[rev-vdW-DF2//r2SCAN+rVV10] a-Si3N4 slab carrying 4.3 F and 4.3 NH per nm² of surface, etch step (*N)3SiF + HF(g) + NH3(g) → (*N)2SiF2 + *NH + NH3(g) (HF breaking the Si-N back bond, with NH3 as the proton's relay), Si site, starting coordination 1 F (1.58 Å) + 3 N (1.73, 1.77, 1.80 Å), rupture of the 1.80 Å bond, lateral cell area 1.16 nm² (remark: not checked against measurements; one patch of a glass that a learned potential made; one site of one small amorphous model; the surface is metastable, as it has a lower form): energy of co-adsorption of both molecules prior to reaction (exothermic negative) = -1.35 eV
[harmonic transition-state theory on RPBE//rev-vdW-DF2] the reaction Co(iPr-dad)2* → Co(CH3CH(CH3)NCHCNCH(CH3)CH3)(iPr-dad)* + H* on Si-terminated CoSi2(111) precovered with 4.0 CH3 per nm², 1.49 nm² cell, iPr-dad: 1,4-diisopropyl-1,4-diazabutadiene (remark: the layer rearranges into a higher form than its reference, and a lower one may exist; may be too fast, as any rise to the separated fragments isn't counted; the reactant is unbound in this method, so this means little): log10 of the forward rate constant in s⁻¹ at 200 °C = -0.9, log10 of the forward rate constant in s⁻¹ at 300 °C = 1.4, log10 of the forward rate constant in s⁻¹ at 400 °C = 3.1